Simulation summary

a-SiO2 terminated by OH at an areal density of 4.1 nm⁻², band of the antisymmetric Si-Cl stretch of Cl bonded to Si (one mode per cell) at the reacting site before the step O-SiHCl2* + H2O → O-SiHCl(OH)* + HCl (earlier: SiHCl3 binds at O-H and loses Cl as HCl), cell covering 1.5 square nanometres; DFT (PBEsol) (remark: not checked against measurements; one small patch, and a learned potential made the glass; less sure, as it couples to atoms that were held); infrared intensity per cell for polarization perpendicular to the surface: 23 km/mol
NH2/H-terminated AlN(10-10) (one NH2 on each surface Al, one H on each surface N), band of the rock of CH2 bonded to C and N (mixed with the rock of CH3 bonded to C; the lower in wavenumber of 2 such; one mode per cell) at the reacting site after the step N-H* + Hf(NEtMe)4 → N-Hf(NEtMe)3* + HNEtMe, cell covering 0.9 square nanometres; rev-vdW-DF2 (remark: not checked against measurements; the product may have lower forms); infrared intensity per cell for polarization perpendicular to the surface: 14 km/mol
Si(100)-(2×1) with 0.5 ML OH and 0.5 ML H (one of each on every dimer, OH all on one side of the row), band of the Hf-O stretch of O bonded to Hf and Si (mixed with the motion of the slab's own bonds; Si-O stretch of O bonded to Hf and Si; one mode per cell) at the reacting site after the step O-H* + HfCl4 → O-HfCl3* + HCl, cell covering 1.2 square nanometres; r²SCAN+rVV10 (remark: not checked against measurements; this method's intensities are noisy on Si and Ge, and weak ones by twofold or more; the product may have lower forms; less sure, as it couples to atoms that were held); infrared intensity per cell for polarization perpendicular to the surface: 2.7 km/mol
β-Si3N4(0001) with 6.0 OH and 6.0 NH per nm², band of the torsion of OH bonded to Si (mixed with the bend of NH bonded to two Si; 3 modes per cell), 1.5 nm² cell; rev-vdW-DF2 (remark: not checked against measurements; less sure, as it couples to atoms that were held); infrared intensity per cell for polarization perpendicular to the surface: 220 km/mol
hydroxylated α-Al2O3(0001), with 15.3 bridging OH per nm², band of the O-H stretch of hydrogen-bonded OH bonded to two Al (one mode per cell) at the reacting site after the step O-H* + O-HfCl3* → (O)2HfCl2* + HCl (earlier: HfCl4 binds at O-H and loses Cl as HCl), 1.4 nm² cell; rev-vdW-DF2 (remark: not checked against measurements; the product may have lower forms); infrared intensity per cell for polarization perpendicular to the surface: 0.2 km/mol
a-HfO2 terminated by OH at an areal density of 6.7 nm⁻², band of the bend of OH bonded to two Hf (the 3rd highest in wavenumber of 5 such; 3 modes per cell), cell covering 1.2 square nanometres; DFT (PBEsol) (remark: not checked against measurements; one small patch, and a learned potential made the glass); infrared intensity per cell for polarization perpendicular to the surface: 42 km/mol
Ge(100)-(2×1), with one H on each dimer atom, band of the antisymmetric C-H stretch of CH3 bonded to Si (6 modes per cell) at the reacting site after the step Ge-H* + SiMe3(NMe2) → Ge-SiMe3* + HNMe2, 1.3 nm² cell; r²SCAN+rVV10 (remark: not checked against measurements; this method's intensities are noisy on Si and Ge, and weak ones by twofold or more; the product may have lower forms); infrared intensity per cell for polarization perpendicular to the surface: 14 km/mol